DFT results

When the gas-phase protolysis MoOF4 + HCl → MoOClF3 + HF is calculated with ωB97X-D3(BJ), the Mo-Cl distance (new bond in the first product) is 2.26 Å, the Mo-Cl Mayer bond order (new bond in the first product) is 1.08, the Hirshfeld charge on the Mo in the first product is 1.05 e, the H-F distance (new bond in the second product) is 0.93 Å and the H-F Mayer bond order (new bond in the second product) is 0.97.
When the gas-phase transition state leading from MoOCl4 + SiH3OH to MoO(OSiH3)Cl3 + HCl (singlet path; second reactant: a molecular model of a lone silanol, in its smallest model; surface modeled: silica) is calculated with ωB97X-D3(BJ), the Mo-Cl distance (breaking bond) is 2.75 Å, the Mo-Cl Mayer bond order (breaking bond) is 0.52, the H-O distance (breaking bond) is 1.23 Å, the H-O Mayer bond order (breaking bond) is 0.37, the Mo-O distance (forming bond) is 2.03 Å and the Mo-O Mayer bond order (forming bond) is 0.59.
We ran ωB97X-D3(BJ) on the reactant complex (RC) for MoOCl4 + Si(OH)(OSiH3)3 → MoO(OH)Cl3 + SiCl(OSiH3)3 in the gas phase (singlet; second reactant: a molecular model of a lone silanol; surface modeled: silica) and found that its Mo-Cl distance (bond that the reaction breaks) is 2.29 Å, its Mo-Cl Mayer bond order (bond that the reaction breaks) is 1.04, its Si-O distance (bond that the reaction breaks) is 1.67 Å, its Si-O Mayer bond order (bond that the reaction breaks) is 1.05, its Mo-O distance (bond that the reaction forms) is 2.40 Å and its Mo-O Mayer bond order (bond that the reaction forms) is 0.21.
When the gas-phase ligand exchange MoOF4 + AlCl3 → MoOClF3 + AlCl2F is calculated with ωB97X-D3(BJ), the Mo-Cl distance (new bond in the first product) is 2.26 Å, the Mo-Cl Mayer bond order (new bond in the first product) is 1.08, the Hirshfeld charge on the Mo in the first product is 1.05 e, the Al-F distance (new bond in the second product) is 1.64 Å, the Al-F Mayer bond order (new bond in the second product) is 1.15 and the Hirshfeld charge on the Al in the second product is 0.64 e.
We ran ωB97X-D3(BJ) on the metathesis reaction MoF6 + BCl3 → MoClF5 + BCl2F in the gas phase and found that its Mo-Cl distance (new bond in the first product) is 2.24 Å, its Mo-Cl Mayer bond order (new bond in the first product) is 1.19, its Hirshfeld charge on the Mo in the first product is 1.06 e, its B-F distance (new bond in the second product) is 1.32 Å, its B-F Mayer bond order (new bond in the second product) is 1.27 and its Hirshfeld charge on the B in the second product is 0.25 e.
When the protolysis reaction MoCl5(g) + (CH3)2NNH2(g) → Mo(CH3N(CH3)NH)Cl4(g) + HCl(g) is calculated with ωB97X-D3(BJ), the Mo-Cl distance (reacting bond in the first reactant) is 2.28 Å, the Mo-Cl Mayer bond order (reacting bond in the first reactant) is 1.13, the Hirshfeld charge on the Mo in the first reactant is 0.65 e, the H-N distance (reacting bond in the second reactant) is 1.01 Å and the H-N Mayer bond order (reacting bond in the second reactant) is 0.99.
We ran ωB97X-D3(BJ) on the reactant complex of the gas-phase reaction MoOCl4 + Si(OH)(CH3)(OSiH3)2 → MoO(OSi(CH3)(OSiH3)2)Cl3 + HCl (singlet; second reactant: a molecular model of a silanol beside a methyl; surface modeled: a low-k organosilicate) and found that its Mo-Cl distance (bond that the reaction breaks) is 2.30 Å, its Mo-Cl Mayer bond order (bond that the reaction breaks) is 1.04, its H-O distance (bond that the reaction breaks) is 0.97 Å, its H-O Mayer bond order (bond that the reaction breaks) is 0.89, its Mo-O distance (bond that the reaction forms) is 2.39 Å and its Mo-O Mayer bond order (bond that the reaction forms) is 0.21.
We ran ωB97X-D3(BJ) on gaseous MoCl3 (name: molybdenum trichloride) and found that its Mo-Cl distance (center to ligand) is 2.236 Å and its Cl-Mo-Cl angle is 120 degrees.
We ran ωB97X-D3(BJ) on the reactant complex of the gas-phase ligand exchange MoO2Cl2 + BH3 → MoH(O)2Cl + BH2Cl (singlet) and found that its Mo-Cl distance (bond that the reaction breaks) is 2.28 Å, its Mo-Cl Mayer bond order (bond that the reaction breaks) is 1.07, its B-H distance (bond that the reaction breaks) is 1.39 Å, its B-H Mayer bond order (bond that the reaction breaks) is 0.42, its Mo-H distance (bond that the reaction forms) is 1.82 Å and its Mo-H Mayer bond order (bond that the reaction forms) is 0.52.
We ran ωB97X-D3(BJ) on the gas-phase reaction MoCl5 + Si(NH2)3 → MoCl4 + SiCl(NH2)3 (second reactant: a molecular model of a K centre, which is a threefold Si with an unpaired electron; surface modeled: silicon nitride) and found that its Mo-Cl distance (reacting bond in the first reactant) is 2.28 Å, its Mo-Cl Mayer bond order (reacting bond in the first reactant) is 1.13 and its Hirshfeld charge on the Mo in the first reactant is 0.65 e.
We ran ωB97X-D3(BJ) on the transition state of the gas-phase ligand exchange MoOCl3 + SiH3N(CH3)2 → MoO(N(CH3)2)Cl2 + SiH3Cl (doublet path) and found that its Mo-Cl distance (breaking bond) is 2.71 Å, its Mo-Cl Mayer bond order (breaking bond) is 0.35, its Si-N distance (breaking bond) is 2.90 Å, its Si-N Mayer bond order (breaking bond) is 0.05, its Mo-N distance (forming bond) is 1.95 Å and its Mo-N Mayer bond order (forming bond) is 0.93.
When the reactant complex of the gas-phase reaction MoOCl4 + Si(O)(OSiH3)2 → MoO(OSiCl(OSiH3)2)Cl3 (singlet; second reactant: a molecular model of a silanone, which is an Si=O; surface modeled: silica) is calculated with ωB97X-D3(BJ), the Mo-Cl distance (bond that the reaction breaks) is 2.50 Å, the Mo-Cl Mayer bond order (bond that the reaction breaks) is 0.69, the Mo-O distance (bond that the reaction forms) is 4.33 Å, the Mo-O Mayer bond order (bond that the reaction forms) is 0.00, the Si-Cl distance (bond that the reaction forms) is 2.24 Å and the Si-Cl Mayer bond order (bond that the reaction forms) is 0.62.
When the reaction of MoCl4 with SiH2Cl2 to form Mo(SiHCl2)Cl3 and HCl in the gas phase is calculated with ωB97X-D3(BJ), the Mo-Cl distance (reacting bond in the first reactant) is 2.22 Å, the Mo-Cl Mayer bond order (reacting bond in the first reactant) is 1.12, the Hirshfeld charge on the Mo in the first reactant is 0.61 e, the H-Si distance (reacting bond in the second reactant) is 1.47 Å and the H-Si Mayer bond order (reacting bond in the second reactant) is 0.94.
When the gas-phase protonolysis TS for MoO2Cl2 + N2H4 → MoO2(NH2NH)Cl + HCl (S = 0 pathway) is calculated with ωB97X-D3(BJ), the Mo-Cl distance (breaking bond) is 3.69 Å, the Mo-Cl Mayer bond order (breaking bond) is 0.07, the H-N distance (breaking bond) is 1.09 Å, the H-N Mayer bond order (breaking bond) is 0.73, the Mo-N distance (forming bond) is 2.10 Å and the Mo-N Mayer bond order (forming bond) is 1.10.
We ran ωB97X-D3(BJ) on the pre-reaction complex of the gas-phase ligand exchange MoOCl3 + SiH2I2 → MoOCl2I + SiH2ClI (spin-1/2 state) and found that its Mo-Cl distance (bond that the reaction breaks) is 2.31 Å, its Mo-Cl Mayer bond order (bond that the reaction breaks) is 0.91, its Si-I distance (bond that the reaction breaks) is 2.47 Å, its Si-I Mayer bond order (bond that the reaction breaks) is 0.98, its Mo-I distance (bond that the reaction forms) is 2.83 Å and its Mo-I Mayer bond order (bond that the reaction forms) is 0.55.
When the reactant complex (RC) for MoCl5 + Si(OH)(OSiH3)3 → Mo(OH)Cl4 + SiCl(OSiH3)3 in the gas phase (doublet; second reactant: a molecular model of a lone silanol; surface modeled: silica) is calculated with ωB97X-D3(BJ), the Mo-Cl distance (bond that the reaction breaks) is 2.33 Å, the Mo-Cl Mayer bond order (bond that the reaction breaks) is 1.00, the Si-O distance (bond that the reaction breaks) is 1.68 Å, the Si-O Mayer bond order (bond that the reaction breaks) is 0.96, the Mo-O distance (bond that the reaction forms) is 2.22 Å and the Mo-O Mayer bond order (bond that the reaction forms) is 0.29.
When the reactant complex (RC) for MoOCl4 + HOSiH2OSiH2OH → MoO(OSiH2OSiH2OH)Cl3 + HCl in the gas phase (singlet; path: proton relay through the neighboring OH; second reactant: a molecular model of a pair of neighbouring silanols; surface modeled: silica) is calculated with ωB97X-D3(BJ), the Mo-Cl distance (bond that the reaction breaks) is 2.34 Å, the Mo-Cl Mayer bond order (bond that the reaction breaks) is 0.96, the H-O distance (bond that the reaction breaks) is 0.97 Å, the H-O Mayer bond order (bond that the reaction breaks) is 0.91, the Mo-O distance (bond that the reaction forms) is 2.40 Å and the Mo-O Mayer bond order (bond that the reaction forms) is 0.22.
We ran ωB97X-D3(BJ) on the gas-phase reaction MoOCl4 + SiF(OH)(OSiH3)2 → MoO(OSiF(OSiH3)2)Cl3 + HCl (second reactant: a molecular model of a silanol beside a fluoride; surface modeled: silica) and found that its Mo-Cl distance (reacting bond in the first reactant) is 2.27 Å, its Mo-Cl Mayer bond order (reacting bond in the first reactant) is 1.09, its Hirshfeld charge on the Mo in the first reactant is 0.82 e, its H-O distance (reacting bond in the second reactant) is 0.96 Å and its H-O Mayer bond order (reacting bond in the second reactant) is 0.93.
When the gas-phase transition state leading from MoOCl4 + HOSiH2OSiH2OH to MoO(OSiH2OSiH2OH)Cl3 + HCl (singlet path; path: proton relay through the neighboring OH; second reactant: a molecular model of a pair of neighbouring silanols; surface modeled: silica) is calculated with ωB97X-D3(BJ), the Mo-Cl distance (breaking bond) is 2.62 Å, the Mo-Cl Mayer bond order (breaking bond) is 0.66, the H-O distance (shorter breaking bond) is 1.04 Å, the H-O Mayer bond order (shorter breaking bond) is 0.73, the H-O distance (longer breaking bond) is 1.36 Å and the H-O Mayer bond order (longer breaking bond) is 0.27.
When gaseous MoCl(CO)⁻ (quintet, anion of: carbonylchloromolybdenum) is calculated with ωB97X-D3(BJ), the Mo-Cl distance is 2.447 Å, the Mo-C distance is 1.954 Å and the C-Mo-Cl angle is 180 degrees.
When an intermediate of the gas-phase ligand exchange MoO2Cl2 + Al(N(CH3)2)3 → MoO2(N(CH3)2)Cl + Al(N(CH3)2)2Cl (singlet, both breaking and forming bonds present) is calculated with ωB97X-D3(BJ), the Mo-Cl distance (bond that the reaction breaks) is 2.64 Å, the Mo-Cl Mayer bond order (bond that the reaction breaks) is 0.52, the Al-N distance (bond that the reaction breaks) is 1.97 Å, the Al-N Mayer bond order (bond that the reaction breaks) is 0.54, the Mo-N distance (bond that the reaction forms) is 2.09 Å and the Mo-N Mayer bond order (bond that the reaction forms) is 0.68.
We ran ωB97X-D3(BJ) on the gas-phase silyl-transfer TS leading from the reactants MoO2Cl2 and SiHCl3 to the products MoO2(SiCl3)Cl and HCl (S = 0 pathway) and found that its Mo-Cl distance (breaking bond) is 2.55 Å, its Mo-Cl Mayer bond order (breaking bond) is 0.55, its H-Si distance (breaking bond) is 1.92 Å, its H-Si Mayer bond order (breaking bond) is 0.18, its Mo-Si distance (forming bond) is 2.70 Å and its Mo-Si Mayer bond order (forming bond) is 0.64.
We ran ωB97X-D3(BJ) on the gas-phase association complex of MoOCl4 and cyclo-(OSiH2OSiH2OSiH2) preceding formation of MoO(OSiH2OSiH2OSiH2Cl)Cl3 (singlet; second reactant: a molecular model of a siloxane ring of three Si; surface modeled: silica) and found that its Mo-Cl distance (bond that the reaction breaks) is 2.29 Å, its Mo-Cl Mayer bond order (bond that the reaction breaks) is 1.05, its Si-O distance (bond that the reaction breaks) is 1.68 Å, its Si-O Mayer bond order (bond that the reaction breaks) is 0.92, its Mo-O distance (bond that the reaction forms) is 2.54 Å and its Mo-O Mayer bond order (bond that the reaction forms) is 0.16.